[HSE06 on r²SCAN geometries] amorphous In-Ga-Zn oxide (In:Ga:Zn = 2:3:1), In atom (bonded to 5 O; 3.29 Å from the defect) at an O vacancy (charge +2; the missing O was bonded to 1 In, 1 Ga and 1 Zn; nearest metals In at 2.8 Å, Zn at 2.9 Å, Ga at 3.1 Å, In at 3.3 Å and Ga at 3.5 Å) (remark: such values missed their lab check, which had only other elements; a learned potential made the glass; includes a lasting rearrangement of the glass; the sign means little, as η is near 1): quadrupole coupling constant C_Q of ¹¹⁵In = -171 MHz
[HSE06 on r²SCAN geometries] amorphous In-Ga-Zn oxide (In:Ga:Zn = 1:1:2), In atom (bonded to 4 O and 1 H; to 5 O without the defect; 2.30 Å from the defect) at an O vacancy holding one H (charge +1; as H on metal; the missing O was bonded to 2 In and 2 Zn; nearest metals Zn at 1.8 Å, In at 2.1 Å, In at 2.3 Å, Zn at 2.5 Å and In at 3.1 Å) (remark: such values missed their lab check, which had only other elements; a learned potential made the glass): quadrupole coupling constant C_Q of ¹¹⁵In = -292 MHz
[HSE06 on r²SCAN geometries] amorphous InGaZnO4 of low density (5.53 g/cm³), In atom (bonded to 5 O; 3.94 Å from the defect) at interstitial H (charge +1; as a hydroxyl; nearest metals Ga at 2.4 Å, Ga at 2.6 Å, Zn at 2.6 Å, Zn at 2.9 Å and Ga at 3.0 Å) (remark: such values missed their lab check, which had only other elements; a learned potential made the glass): quadrupole coupling constant C_Q of ¹¹⁵In = 232 MHz
[HSE06 on r²SCAN geometries] amorphous In-Ga-Zn-O (In:Ga:Zn = 3:1:1), In atom (with a share of the trapped electrons; neighbours O at 2.16, 2.19, 2.29 and 2.33 Å; nearest metal In at 2.81 Å; 3.61 Å from the defect) at interstitial H (charge -1; as a hydroxyl; nearest metals In at 2.5 Å, Zn at 2.7 Å, In at 2.7 Å, In at 2.8 Å and In at 3.1 Å) (remark: such values missed their lab check, which had only other elements; a learned potential made the glass; it may ionize in a larger cell; metals trap two of the electrons, and in HSE06 such forms are almost never as stable as charge +1; includes a lasting rearrangement of the glass): quadrupole coupling constant C_Q of ¹¹⁵In = -198 MHz, EFG tensor asymmetry = 0.81
[LAK on r²SCAN geometries] amorphous InZnO_x (In/Zn = 1/1), In atom (neighbours O at 2.08, 2.15, 2.16 and 2.19 Å; H at 1.85 Å; nearest metal Zn at 2.97 Å; 1.85 Å from the defect) at an O vacancy holding two H (charge +2; as one H on metal and a hydroxyl; the missing O was bonded to 2 In and 1 Zn; nearest metals Zn at 1.9 Å, In at 2.0 Å, In at 2.3 Å, In at 3.2 Å and In at 3.4 Å) (remark: such values missed their lab check, which had only other elements; a learned potential made the glass): quadrupole coupling constant C_Q of ¹¹⁵In = 104 MHz, EFG tensor asymmetry = 0.35
[LAK on r²SCAN geometries] non-crystalline In2O3, In atom (bonded to 5 O; 3.82 Å from the defect) at an O vacancy holding one H (charge +1; as H on metal; the missing O was bonded to 4 In; nearest metals In at 1.8 Å, In at 2.6 Å, In at 2.6 Å, In at 3.6 Å and In at 3.6 Å) (remark: such values missed their lab check, which had only other elements; a learned potential made the glass; includes a lasting rearrangement of the glass): quadrupole coupling constant C_Q of ¹¹⁵In = 141 MHz
[r²SCAN] amorphous In-Ga-Zn-O (In:Ga:Zn = 4:2:3), In atom (bonded to 5 O and 1 H; to 5 O without the defect; 2.39 Å from the defect) at interstitial H (charge -1; as H on metal; nearest metals Zn at 1.7 Å, Zn at 1.8 Å, In at 2.4 Å, In at 3.2 Å and Ga at 3.2 Å) (remark: such values missed their lab check, which had only other elements; a learned potential made the glass; usually not the lowest form at this charge; includes a lasting rearrangement of the glass): quadrupole coupling constant C_Q of ¹¹⁵In = -116 MHz, EFG tensor asymmetry = 0.66
[HSE06 on r²SCAN geometries] amorphous In-Ga-Zn-O (In:Ga:Zn = 3:1:2), In atom (bonded to 6 O; to 5 O without the defect; 3.96 Å from the defect) at an O vacancy (charge 0; the missing O was bonded to 1 In, 1 Ga and 2 Zn; nearest metals In at 1.4 Å, Zn at 1.8 Å, Zn at 2.6 Å, Ga at 3.0 Å and Ga at 3.6 Å) (remark: such values missed their lab check, which had only other elements; a learned potential made the glass): quadrupole coupling constant C_Q of ¹¹⁵In = 147 MHz
[LAK on r²SCAN geometries] amorphous In-Ga-Zn-O (In:Ga:Zn = 2:2:1), In atom (bonded to 6 O at 2.09 to 2.44 Å), no defects, quench #7 (remark: such values missed their lab check, which had only other elements; a learned potential made the glass): quadrupole coupling constant C_Q of ¹¹⁵In = -238 MHz
[LAK on r²SCAN geometries] amorphous In-Ga-Zn oxide (In:Ga:Zn = 10:1:1), In atom (bonded to 5 O; 3.61 Å from the defect) at an O vacancy (charge 0; the missing O was bonded to 3 In; nearest metals In at 1.3 Å, In at 1.9 Å, In at 2.5 Å, In at 3.6 Å and In at 3.6 Å) (remark: such values missed their lab check, which had only other elements; a learned potential made the glass; includes a lasting rearrangement of the glass): quadrupole coupling constant C_Q of ¹¹⁵In = -240 MHz
[HSE06 on r²SCAN geometries] amorphous In-Ga-Zn-O (In:Ga:Zn = 3:2:1), In atom (bonded to 5 O; 2.93 Å from the defect) at interstitial H (charge -1; as a hydroxyl; nearest metals In at 2.6 Å, In at 2.7 Å, In at 2.9 Å, In at 2.9 Å and Ga at 3.2 Å) (remark: such values missed their lab check, which had only other elements; a learned potential made the glass; it may ionize in a larger cell; metals trap two of the electrons, and in HSE06 such forms are almost never as stable as charge +1; the sign means little, as η is near 1): quadrupole coupling constant C_Q of ¹¹⁵In = -203 MHz
[r²SCAN] amorphous In-Ga-Zn-O (In:Ga:Zn = 2:1:3), In atom (bonded to 6 O; 3.24 Å from the defect) at interstitial H (charge -1; as H on metal; nearest metals In at 1.8 Å, In at 2.5 Å, In at 2.9 Å, In at 3.2 Å and Zn at 3.3 Å) (remark: such values missed their lab check, which had only other elements; a learned potential made the glass; usually not the lowest form at this charge): quadrupole coupling constant C_Q of ¹¹⁵In = 135 MHz, EFG tensor asymmetry = 0.55